First-principles data

formula & space group & system & method & result \\
\hline
cubic YB3C3 & Pm-3n, #223 & - & PBE & volume 7.9 Å³ per atom \\
tetragonal Zr2ZnGa7 & P4mm, #99 & spin polarization neglected & PBE & formation energy -0.36 eV per atom \\
trigonal nickel trifluoride (NiF3) & P312, #149 & - & r²SCAN & formation energy -1.92 eV per atom \\
cubic MnPd7 & Fm-3m, #225 & - & r²SCAN & largest atomic moment 4.27 μB; magnetisation 0.63 T; size of the spin polarisation at Fermi level 56 %; lead of parallel spins over the best other order 28.1 meV per magnetic atom \\
trigonal thorium ditelluride (ThTe2) & P-3m1, #164 & compare: structure & RPBE against the same structure & energy in RPBE above the lower structure in its try's report -72 meV per atom \\
YSbTe & Pnma & - & r²SCAN & density 6.56 g/cm³; energy above competing phases 38 meV/atom; cohesive energy 4.23 eV/atom \\
scheelite-type silver perrhenate & - & - & an optimally tuned hybrid (PBE-based, with a spin-orbit correction) & theoretical excess of the least direct gap over the band gap, by the optimally tuned hybrid 0.13 eV \\
Eu6Pb2NF & Fm-3m & - & r²SCAN & volume 26.4 Å³ per atom \\
monoclinic BaPO3 & P21/c, #14 & - & PBE & density 3.93 g/cm³; energy above competing phases 60 meV/atom; cohesive energy 5.60 eV/atom \\
tetragonal ScZrN2 & I41/amd, #141 & - & r²SCAN & shear modulus 179 GPa; Young's modulus 430 GPa \\
trigonal Hf2ZrO6 & P-3m1, #164 & - & r²SCAN & formation energy -3.71 eV per atom \\
I-copper tungsten sulfide & I-42m, #121 & - & HSE06 & theoretical least direct gap 2.69 eV \\